DFT results

[DD-PBE0 on HSE06 geometries] wurtzite GaN (space group P63mc), Pb on Ga's site, charge 0, spin 1/2, about C3v symmetry, nucleus: Pb with 4 N at 2.23 to 2.25 Å, part of the defect, 2.25 Å from the atom with the most spin (remark: the isotropic part lacks core polarization): a_iso for ²⁰⁷Pb = 24221 MHz, anisotropic ²⁰⁷Pb hyperfine constant b (A∥ = a + 2b) = -2.88 MHz